Calculated properties

4H-SiC, Be atom occupying a C lattice site, 4H polytype, charge +1, spin 3/2, on the quasi-cubic site of C, about C3v symmetry, nucleus: Si with 3 C at 1.85 Å and 1 Be at 2.11 Å, 2.11 Å from the atom with the most spin | HSE06 (remark: this charge is never the stable one; the isotropic part lacks core polarization) | smallest-magnitude principal value of the ²⁹Si hyperfine tensor -8.06 MHz | ²⁹Si principal hyperfine coupling constant (intermediate in magnitude) -8.06 MHz | silicon-29 hyperfine interaction along the principal axis of strongest coupling -48.6 MHz
diamond cubic Si (Fd-3m), Zn on Si's site next to interstitial Co, charge -1, spin 1, about C3v symmetry, nucleus: Si with 3 Si at 2.34 Å, 1 Zn at 2.43 Å and 1 Co at 2.65 Å, 2.65 Å from the atom with the most spin, mean of 3 alike | HSE06 (remark: the isotropic part lacks core polarization) | smallest-magnitude principal value of the ²⁹Si hyperfine tensor -19.0 MHz | ²⁹Si principal hyperfine coupling constant (intermediate in magnitude) -19.4 MHz | silicon-29 hyperfine interaction along the principal axis of strongest coupling -22.3 MHz